formula	space group	functional	reflectance (450 nm) [%]	reflectance (550 nm) [%]	reflectance (633 nm) [%]	reflectance (650 nm) [%]
Ba2CoCuN	P4/mmm	DFT (r2SCAN)	44	44	38	36
ZrNbSn	I4/mmm	DFT (r2SCAN)	50	53	58	58